Computed values

Within PBEsol, a (001) thin film of Ni (~9 Å thick, outermost Ni replaced by Pd) is found to have an average nearest-neighbour interatomic distance of 2.448 Å, a thickness t measured between outermost atomic centres of 7.373 Å and a nearest-neighbour separation between a substitutional atom and the host film of 2.614 Å.

Within r2SCAN+D3(BJ), a nanosheet of In₄Ga₂TeSe₅ [Cm] (1-layer) is found to have a conduction band minimum below the vacuum level of 4.2 eV.

Within r²SCAN, wurtzite SiGe [P63mc] is found to have a mean atomic volume of 21 Å^3/atom.

Within vdW-DF, ZrSi2-type HfGe₂ is found to have a DOS within ~0.2 eV of EF of 0.245 states/eV per atom.

Within r2SCAN+D3(BJ), CdIn₄As₄S(112̄0) surface [R3m] (film thickness 8.7 Å) is found to have a calculated energy gap of 1.2 eV.

CdGe₃S₄ [R3m] was studied in PBEsol, where its formation energy equals -0.4 eV atom⁻¹.

A neutral missing N atom (site 2 of 4) in InAl₃N₄ [P3m1] (32-atom supercell) was studied in PBEsol (remark: doubtful), where its total spin moment per cell equals 0.500 Bohr magnetons and its maximum spin magnetic moment on a single atom equals 0.013 Bohr magnetons.

Sn at the In position (next to 1 In and 3 S) in In₃GaSe₃S [P3m1] (with 8.33% tin and -2% equibiaxial strain parallel to (0001) in the ordered crystal's frame) was studied in PBE+D3(BJ), where its cell length a equals 3.842 Å, its lattice parameter c equals 16.67 Å, its average of the 4 shortest interatomic distances from the doping site equals 2.621 Å and its relative change in mean atomic volume equals 0.053 %.

A neutral missing Hf atom (6-fold site) in a sheet of Hf₃S₅Te (supercell size: 27 atoms, reference: pure elements) was studied in r2SCAN+rVV10 (remark: doubtful: it includes the strain energy of another functional's geometry), where its E_form equals 7.0 eV.

ZrSn₃Se₈ [P3̄m1] was studied in HSEsol, where its calculated minimum direct band gap equals 0.816 eV.

Within PBEsol, WC-type MoP is found to have a formation energy of -0.8 eV atom⁻¹.

Within r2SCAN+D3(BJ)-ATM, 6H-ZnS(101̄0) surface (film thickness 7.8 Å) is found to have an E_vac − E_VBM of 5.3 eV. When ZnS (phase not stated) is measured, the ionisation energy is 7.5 eV.

The (110) surface of Ge7Si [C2/m] (13.0 Å film, hydrogen-capped) was studied in PBE+D3, where its conduction band minimum below the vacuum level equals 3.9 eV.

Within PET-OMat-S (machine-learned potential), a neutral missing In atom (next to 4 As) in InAlAsSb [P3m1] (supercell size: 36 atoms, reference: pure elements) is found to have an E_form of 2.9 eV.

A nanosheet of WReSe₄ [Cm] (1-layer) was studied in PBE+rVV10L, where its DOS within ~0.2 eV of EF equals 0.374 states/eV per atom.

TiNb₂MnP₂ [Pmn2₁] was studied in MACE-MPA-0 (machine-learned potential), where its incompressibility equals 184 GPa.

Within r²SCAN, KLiAu₂S₂(010) surface [Amm2] (film thickness 14.7 Å) (remark: doubtful: it includes the strain energy of another functional's geometry) is found to have a surface energy of 0.0 J m⁻².

LiC₆(101̄0) surface [P6/mmm] (film thickness 3.7 Å) was studied in PBEsol, where its average nearest-neighbour interatomic distance equals 1.467 Å, its vertical distance between the film's topmost and bottommost nuclei equals 2.355 Å and its shortest interatomic distance d_min equals 1.289 Å.

InGaP₂ [Cm] was studied in PET-MAD-S 1.6 (machine-learned potential), where its elastic Debye temperature θD equals 347.9 K.

Within r²SCAN, ThRhGa(101̄0) surface [P6̄2m] (film thickness 18.4 Å) is found to have a vacuum work function of 2.9 eV.

A neutral Co interstitial in CoNi3Si8 [Pmmm] (24-atom cell) was studied in LDA, where its DOS within ~0.4 eV of EF equals 0.201 states/eV per atom.

Ta₄W₂CN₅ [Pm] was studied in PBE, where its mean atomic volume equals 11 Å^3/atom.

Within r²SCAN, FeNiB₂(010) surface [P2₁/m] (film thickness 9.1 Å) (remark: doubtful) is found to have a surface energy of 3.1 J m⁻².

LiBiI₄ [Imma] was studied in PBE, where its mean atomic volume equals 41 Å^3/atom.